According to DFT-r2SCAN, CrAuSe<sub>2</sub> [R-3m, no. 166] has a minimum gold–selenium bond distance d<sub>min</sub> of 2.41 Å and a minimum chromium–selenium bond distance d<sub>min</sub> of 2.53 Å. At the DFT-r2SCAN level, Ag<sub>2</sub>CaSrP<sub>2</sub> [P-3m1, no. 164] shows a minimum silver–phosphorus bond distance d<sub>min</sub> of 2.52 Å, a minimum calcium–silver bond distance d<sub>min</sub> of 3.13 Å and a minimum strontium–phosphorus bond distance d<sub>min</sub> of 3.27 Å.